crystal & case & method & remark & overall free-energy barrier ΔG‡ (25 °C, largest climb from the reactants or any earlier minimum) [kJ mol⁻¹] & log10 of the reaction rate per bond in 1/s from the Eyring equation at 25 °C with 1 M etchant \\
\hline
F⁻-induced Ge–O bond scission in the GeO2 model cluster Ge(OH)3-OGe(OH)3 in water & 1 further explicit water, etchant at 1 mol/L, associative path & r2SCAN-D4/SMD//B3LYP-D4 & this method missed its lab check; with so few waters the barrier may be far off & 56.0 & 3.0 \\